DFT results

| Compound | Symmetry | Case | Method | Remark | Result |
|---|---|---|---|---|---|
| CaFeAgSi2 | I-4m2, #119 | - | PBEsol+DMFT | not the ground state | largest local d moment surviving at long times in the paramagnet 1.358 μB; maximum short-time (τ = 0) d-shell moment 2.082 μB; quasiparticle mass renormalisation 2.634 |
| diiron silicide (Fe2Si) | P-3m1, #164 | -0.8% strain applied along the [0001] axis | DFT (PBEsol) | - | density of electronic states g(E) within roughly 0.2 eV on either side of the Fermi level 0.576 states/eV per atom; spin polarization near E_F 53.12 %; largest on-site spin moment 2.513 μB; magnetocrystalline anisotropy energy (positive for an easy axis) -0.044 meV per atom; uniaxial magnetocrystalline anisotropy constant K_u (positive for easy axis) -0.684 MJ/m³; orbital magnetic moment μ_L of the most magnetic species 0.014 μB |